{"compound": "rhombohedral PtSe2", "space_group": "R-3m", "system": "two-dimensional structure, 2 layers", "method": "HSEsol", "remark": "doubtful: this k-mesh is coarse for a metal", "electron affinity χ [eV]": 4.42}